Calculated properties

Q: What does HISS give for a N substitutional complexed with an Al substitutional in alpha-Ge (overall spin moment 0 μB when the defect charge is 0, 1 μB when it is -1) (remark: one charge is never the lowest (negative U); the carrier changes its orbital on the way; from an extrapolated curve; such barriers missed their lab check, and real ones can be far lower)?
A: The classical electron capture barrier at charge 0 from the configuration coordinate diagram is 0.01 eV, the activation barrier for capture of an electron at charge 0, Marcus model is 0.01 eV and the nonradiative hole capture barrier in the Marcus approximation, charge state -1 before capture is 0.00 eV.

Task: estimate the DFT-PBEsol result for substitutional Ga on the Ag site at the 1/2⟨110⟩ edge dislocation in Ag in Fm-3m (slip vector 1/2⟨110⟩ on (111), line sense along ⟨112⟩, one defect per 9.9 Å of dislocation length).
Answer: d<sub>NN</sub>(Ga) at the dislocation core 2.67 Å, net charge of Ga at the dislocation core from Löwdin population analysis -1.30 e, distance r from the core center, most stable site 5.5 Å and percentage excess in Voronoi volume at its preferred site in the pristine core -2.0 %

Task: estimate the r2SCAN+rVV10//rev-vdW-DF2 result for the Rh(C<sub>2</sub>H<sub>4</sub>)/Rh(100) adsorption system (remark: the same calculation in rev-vdW-DF2 missed its lab check).
Answer: formation energy w.r.t. Rh(s) + CH<sub>4</sub>(g) + H<sub>2</sub>(g) 1.73 eV

Task: estimate the binary-encounter-Bethe (BEB) theory on Hartree-Fock orbitals with an ωB97M-V threshold result for gaseous BCpMe2 (name: (cyclopentadienyl)dimethylborane) (remark: not checked against measurements).
Answer: electron kinetic energy at the ionisation cross-section peak (E<sub>peak</sub>) 74 eV

Task: estimate the HSE06 on r2SCAN geometries result for an In atom (bonded to 4 O; 2.78 Å from the defect) at interstitial H (charge -1; as H on metal; nearest metals Zn at 1.6 Å, Ga at 1.8 Å, In at 2.8 Å, In at 3.1 Å and In at 3.3 Å) in amorphous In-Ga-Zn oxide (In:Ga:Zn = 2:1:2) (remark: such values missed their lab check, which had only other elements; a learned potential made the glass; usually not the lowest form at this charge).
Answer: quadrupole coupling constant C_Q of ¹¹⁵In 197 MHz

Task: estimate the rev-vdW-DF2 result for the band of the Si-O stretch of OH bonded to Ru and Si (mixed with the bend of CH bonded to two C and Ru; one mode per cell) at the reacting site after the step O-H* + RuCp2 → O-Ru(C5H5)* + CpH on α-cristobalite SiO<sub>2</sub>(101) with a single-silanol density of 4.9 nm⁻² (cell covering 1.6 square nanometres) (remark: the product may have lower forms).
Answer: mean bond length ⟨r⟩ of the stretching bonds 1.675 Å

Task: estimate the r2SCAN+rVV10 on rescaled rev-vdW-DF2 geometries result for substitutional H at the Si site 1.4 Å below the Si-terminated (011) surface of MnP-type RhSi (axes b < a < c, H sits at the side of the vacancy, whose formation is included) (remark: the same calculation in rev-vdW-DF2 missed its lab check on pure metals).
Answer: substitution energy of H for Si, H from gaseous ½ H<sub>2</sub>, Si returned to solid Si 2.46 eV and segregation energy relative to the equivalent site 4.2 Å below the surface (negative if this site is favored) -0.15 eV

Q: What does optB88-vdW//rev-vdW-DF2 give for breakdown of CCH<sub>2</sub>CHCCCHCHC already adsorbed on iridium (100) into CCH<sub>2</sub>CHCC* and CHCHC* (remark: not checked against measurements)?
A: The Δ<sub>r</sub>E for separately adsorbed species is 0.35 eV.